BeHg₃SeTe₃ (Amm2, no. 38), at 1 GPa by B3PW91 -> onset of strong absorption (10 per μm) 2.351 eV, reflectance at 589 nm 28.66 %, refractive index at 589 nm 3.256, extinction coefficient at 589 nm 0.377, refractive index at 193 nm 1.989, extinction coefficient at 193 nm 1.891
F₆GeMg (P3̄1c, no. 163) by DFT-PBEsol -> onset of strong absorption (10 per μm) 6.569 eV, reflectance at 589 nm 3.622 %, refractive index at 589 nm 1.470, extinction coefficient at 589 nm 0.000, refractive index at 193 nm 1.681, extinction coefficient at 193 nm 0.134
C40 Si₂W, +2% strain along [0001], no Poisson relaxation by M06-2X -> onset of strong absorption (10 per μm) 3.482 eV, reflectance at 589 nm 37.81 %, refractive index at 589 nm 4.194, extinction coefficient at 589 nm 0.000, refractive index at 193 nm 4.222, extinction coefficient at 193 nm 2.473 [measured: unstrained Si2W (C11b, I4/mmm): refractive index = 1.073 (single crystal, at 193.7 nm, along c, reflectivity and ellipsometry)]
FH₅Rb₂Sn (I4mm, no. 107), +0.75% uniaxial deformation along [100] by hybrid DFT (HSE06) -> onset of strong absorption (10 per μm) 5.561 eV, reflectance at 589 nm 6.127 %, refractive index at 589 nm 1.658, extinction coefficient at 589 nm 0.000, refractive index at 193 nm 2.119, extinction coefficient at 193 nm 0.426
PtC2O4 (P21/c) by hybrid DFT (HSE06) -> onset of strong absorption (10 per μm) 3.008 eV, reflectance at 589 nm 13.11 %, refractive index at 589 nm 2.135, extinction coefficient at 589 nm 0.000, refractive index at 193 nm 2.693, extinction coefficient at 193 nm 0.991
AgLi₅S₄ (C2/m, no. 12) by hybrid DFT (HSE06) -> onset of strong absorption (10 per μm) 1.645 eV, reflectance at 589 nm 37.45 %, refractive index at 589 nm 2.126, extinction coefficient at 589 nm 1.956, refractive index at 193 nm 2.050, extinction coefficient at 193 nm 0.760
AlCa₂O₆Ta (Fm3̄m, no. 225) by DFT (r2SCAN) -> onset of strong absorption (10 per μm) 4.986 eV, reflectance at 589 nm 12.63 %, refractive index at 589 nm 2.103, extinction coefficient at 589 nm 0.000, refractive index at 193 nm 1.910, extinction coefficient at 193 nm 0.891
SnO (Pca21), +3% uniaxial strain along [100] by hybrid DFT (HSE06) -> onset of strong absorption (10 per μm) 3.354 eV, reflectance at 589 nm 20.46 %, refractive index at 589 nm 2.652, extinction coefficient at 589 nm 0.000, refractive index at 193 nm 1.562, extinction coefficient at 193 nm 1.304 [measured: unstrained SnO (P4/nmm): refractive index = 2.78 (at 589 nm)]
F₄O₂Rb₂Te (I4/m, no. 87) by DD-r2SCANH -> onset of strong absorption (10 per μm) 9.624 eV, reflectance at 589 nm 2.821 %, refractive index at 589 nm 1.404, extinction coefficient at 589 nm 0.000, refractive index at 193 nm 1.459, extinction coefficient at 193 nm 0.000
La₂O₇Si₂ (C2/m, no. 12), at 10 GPa by evGW0@r2SCAN -> onset of strong absorption (10 per μm) 8.254 eV, reflectance at 589 nm 7.226 %, refractive index at 589 nm 1.735, extinction coefficient at 589 nm 0.000, refractive index at 193 nm 1.919, extinction coefficient at 193 nm 0.000 [measured: La2O7Si2 (phase not stated) at ambient pressure: refractive index = 1.752 (at 589 nm, least principal value)]
BeS₃TeZn₃ (Imm2, no. 44), Cm chemical order, 42% hetero-pairs by mBEEF -> onset of strong absorption (10 per μm) 3.822 eV, reflectance at 589 nm 19.31 %, refractive index at 589 nm 2.568, extinction coefficient at 589 nm 0.009, refractive index at 193 nm 2.696, extinction coefficient at 193 nm 2.376
HfSn2PtS8 (P3m1) by TM -> onset of strong absorption (10 per μm) 1.891 eV, reflectance at 589 nm 36.18 %, refractive index at 589 nm 3.843, extinction coefficient at 589 nm 0.794, refractive index at 193 nm 2.602, extinction coefficient at 193 nm 1.922
AuBi₂FS₃ (P2₁/m, no. 11) by DFT (r2SCAN) -> onset of strong absorption (10 per μm) 1.190 eV, reflectance at 589 nm 41.51 %, refractive index at 589 nm 3.523, refractive index at 193 nm 1.385, extinction coefficient at 193 nm 1.941
Al3InP4S12Se4 (P1) by Hartree-Fock -> onset of strong absorption (10 per μm) 10.26 eV, reflectance at 589 nm 8.473 %, refractive index at 589 nm 1.821, extinction coefficient at 589 nm 0.000, refractive index at 193 nm 1.972, extinction coefficient at 193 nm 0.000
CuInO₃Pb₂S (P4/nmm, no. 129) by SG4 -> onset of strong absorption (10 per μm) 1.683 eV, reflectance at 589 nm 32.27 %, refractive index at 589 nm 3.330, extinction coefficient at 589 nm 0.957, refractive index at 193 nm 1.819, extinction coefficient at 193 nm 2.025
K₄SeTe₃ (Pm, no. 6) by TASK -> onset of strong absorption (10 per μm) 2.252 eV, reflectance at 589 nm 23.10 %, refractive index at 589 nm 2.850, extinction coefficient at 589 nm 0.043, refractive index at 193 nm 2.067, extinction coefficient at 193 nm 0.417
PdTeO3 (P21/m), -1% biaxial strain in the (001) plane by hybrid DFT (HSE06) -> onset of strong absorption (10 per μm) 3.285 eV, reflectance at 589 nm 17.49 %, refractive index at 589 nm 2.438, extinction coefficient at 589 nm 0.000, refractive index at 193 nm 2.041, extinction coefficient at 193 nm 1.176
CaCrO₄ (Imma, no. 74) by hybrid DFT (HSE06) -> onset of strong absorption (10 per μm) 4.097 eV, reflectance at 589 nm 13.04 %, refractive index at 589 nm 2.131, extinction coefficient at 589 nm 0.000, refractive index at 193 nm 2.143, extinction coefficient at 193 nm 1.111
H₂SSr₂ (P3̄m1, no. 164), +2.25% [11̄00]/[0001] shear strain by DFT (r2SCAN) -> onset of strong absorption (10 per μm) 3.614 eV, reflectance at 589 nm 12.46 %, refractive index at 589 nm 2.091, extinction coefficient at 589 nm 0.000, refractive index at 193 nm 2.177, extinction coefficient at 193 nm 1.169
Ba₂OTe (P4/nmm, no. 129) by DFT (r2SCAN) -> onset of strong absorption (10 per μm) 3.241 eV, reflectance at 589 nm 17.57 %, refractive index at 589 nm 2.443, extinction coefficient at 589 nm 0.001, refractive index at 193 nm 1.916, extinction coefficient at 193 nm 1.599
HgMg₂S₄Zn (Cm, no. 8) by WC -> onset of strong absorption (10 per μm) 2.630 eV, reflectance at 589 nm 21.94 %, refractive index at 589 nm 2.723, extinction coefficient at 589 nm 0.307, refractive index at 193 nm 2.156, extinction coefficient at 193 nm 1.555
Ge₂HgMgP₄ (I4̄, no. 82), +2.4% strain along [001], no Poisson relaxation by DFT (r2SCAN) -> onset of strong absorption (10 per μm) 2.022 eV, reflectance at 589 nm 42.25 %, refractive index at 589 nm 4.591, extinction coefficient at 589 nm 0.734, refractive index at 193 nm 1.573, extinction coefficient at 193 nm 2.309
AsCdCs₂H (P2₁/m, no. 11) by mBJ -> onset of strong absorption (10 per μm) 2.529 eV, reflectance at 589 nm 19.81 %, refractive index at 589 nm 2.604, extinction coefficient at 589 nm 0.000, refractive index at 193 nm 1.558, extinction coefficient at 193 nm 1.194
CN₆O (Pnma, no. 62), at 4 GPa by rev-vdW-DF2 -> onset of strong absorption (10 per μm) 3.411 eV, reflectance at 589 nm 15.21 %, refractive index at 589 nm 2.279, extinction coefficient at 589 nm 0.000, refractive index at 193 nm 1.451, extinction coefficient at 193 nm 1.687
Hf₂Li₄SSe₅ (Pm, no. 6) by HSEsol -> onset of strong absorption (10 per μm) 2.849 eV, reflectance at 589 nm 25.92 %, refractive index at 589 nm 3.072, extinction coefficient at 589 nm 0.078, refractive index at 193 nm 2.403, extinction coefficient at 193 nm 1.733
AgInTe₂ (P2₁, no. 4) by GW (G0W0 from HSE06) -> onset of strong absorption (10 per μm) 1.731 eV, reflectance at 589 nm 31.23 %, refractive index at 589 nm 3.377, extinction coefficient at 589 nm 0.694, refractive index at 193 nm 1.589, extinction coefficient at 193 nm 2.125 [measured: AgInTe2 (chalcopyrite, I-42d): refractive index = 3.4]
β-HgS (F-43m), +2.4% uniaxial strain along [110] by HLE16 -> onset of strong absorption (10 per μm) 2.024 eV, reflectance at 589 nm 22.86 %, refractive index at 589 nm 2.726, extinction coefficient at 589 nm 0.502, refractive index at 193 nm 1.527, extinction coefficient at 193 nm 0.041 [measured: unstrained HgS (F-43m): refractive index = 3.37 (at 589 nm, 4-coordinate polymorph)]
Kr (Fm3̄m, no. 225), at 8 GPa by DFT (LDA) -> onset of strong absorption (10 per μm) 8.532 eV, reflectance at 589 nm 8.183 %, refractive index at 589 nm 1.801, extinction coefficient at 589 nm 0.000, refractive index at 193 nm 2.038, extinction coefficient at 193 nm 0.000 [measured: Kr (solid, Fm-3m) at ambient pressure: refractive index = 1.367 (at 589 nm, 67 K)]
Cd₂MgSSe₂ (P3̄m1, no. 164) by DFT (r2SCAN) -> onset of strong absorption (10 per μm) 2.991 eV, reflectance at 589 nm 25.77 %, refractive index at 589 nm 3.061, extinction coefficient at 589 nm 0.040, refractive index at 193 nm 1.856, extinction coefficient at 193 nm 1.851
CdCl₂H₈N₄ (C2/m, no. 12) by DFT (r2SCAN) -> onset of strong absorption (10 per μm) 5.698 eV, reflectance at 589 nm 7.579 %, refractive index at 589 nm 1.760, extinction coefficient at 589 nm 0.000, refractive index at 193 nm 2.229, extinction coefficient at 193 nm 0.353
Ga₂SSeTe (Cc, no. 9), +4.5% [010]/[001] shear strain by DFT (LDA) -> onset of strong absorption (10 per μm) 2.322 eV, reflectance at 589 nm 29.84 %, refractive index at 589 nm 3.380, extinction coefficient at 589 nm 0.294, refractive index at 193 nm 1.766, extinction coefficient at 193 nm 1.989
chalcopyrite As₂MgSi by hybrid DFT (HSE06) -> onset of strong absorption (10 per μm) 3.015 eV, reflectance at 589 nm 27.13 %, refractive index at 589 nm 3.174, extinction coefficient at 589 nm 0.001, refractive index at 193 nm 1.845, extinction coefficient at 193 nm 2.544